First-principles data

compound & space group & functional & bulk elastic modulus [GPa] \\
\hline
Al$_3$SiTiZr$_3$ & No. 6 & PET-OMat-S (machine-learned potential) & 108 \\
MnFeIr$_3$Ni$_3$ intermetallic & No. 115 & PET-OMat-S (machine-learned potential) & 164 \\
PAsO4 & Cmcm & SevenNet-0 (machine-learned potential) & 81 \\
ZrTiNi$_2$Si$_4$ (zirconium titanium nickel silicide) & No. 6 & PET-OMat-S (machine-learned potential) & 149 \\
Si5Ge7 & P3 & DFT (LDA) & 84 \\
AgAs$_2$CuTe$_2$ & No. 31 & PET-OMat-S (machine-learned potential) & 47 \\
L12 Ni$_3$Pt & - & SevenNet-l3i5 (machine-learned potential) & 212 \\
SnZr2SiO8 & Cmm2 & SevenNet-0+D3(BJ) (machine-learned potential) & 213 \\